With HSE06, we obtain for a pair made of hafnium incorporated on the zirconium sublattice and fluorine incorporated on the oxygen sublattice (HfZr–FO) in m-ZrO₂ (charge 0, spin 1/2, on the O site with 3 Zr at a mean 2.09 Å, about C1 symmetry, nucleus: O with 4 Zr at 2.14 to 2.28 Å, 2.21 Å from the atom with the most spin) a ¹⁷O isotropic hyperfine coupling constant of 1.38 MHz, a ¹⁷O anisotropic HFCC A_aniso (A∥ = A_iso + 2A_aniso) of -6.10 MHz, an oxygen-17 quadrupole coupling constant (QCC) of -0.46 MHz, a η_EFG of 0.68, an atomic spin population (Voronoi partitioning) of 0.070 electrons and an atomic p spin population ρp (PAW sphere) of 0.014 electrons.
With DD-PBE0 on HSE06 geometries, we obtain for a pair made of hydrogen at an interstitial site and hydrogen at an interstitial site (Hᵢ–Hᵢ) in theta-Al₂O₃ (charge -1, spin 1/2, about C1 symmetry, nucleus: O with 4 Al at 1.83 to 2.01 Å, 2.24 Å from the atom with the most spin) (remark: this charge is never the stable one) a ¹⁷O isotropic hyperfine coupling constant of -26.6 MHz, a ¹⁷O anisotropic HFCC A_aniso (A∥ = A_iso + 2A_aniso) of -5.30 MHz, an oxygen-17 quadrupole coupling constant (QCC) of -1.03 MHz and an atomic spin population (Voronoi partitioning) of 0.029 electrons.
With PBEsol on HSE06 geometries, we obtain for a pair made of sulfur incorporated on the oxygen sublattice and nitrogen incorporated on the oxygen sublattice (SO–NO) in monoclinic HfO₂ (space group P2₁/c) (charge 0, spin 1/2, on the O site with 4 Hf at a mean 2.20 Å and the O site with 3 Hf at a mean 2.08 Å, about C1 symmetry, nucleus: O with 4 Hf at 2.14 to 2.25 Å, 2.61 Å from the atom with the most spin) (remark: this charge is never the stable one) a ¹⁷O isotropic hyperfine coupling constant of -6.57 MHz, a ¹⁷O anisotropic HFCC A_aniso (A∥ = A_iso + 2A_aniso) of -4.23 MHz, an oxygen-17 quadrupole coupling constant (QCC) of -0.62 MHz and an atomic spin population (Voronoi partitioning) of 0.027 electrons.